Simulation summary

At the ωB97M-V//ωB97X-D3(BJ) level, the gas-phase dissociative electron attachment e⁻ + AlMe(nPr) → Al(nPr) + CH3⁻ (remark: not checked against measurements) shows a thermochemical threshold at 0 K of 1.76 eV.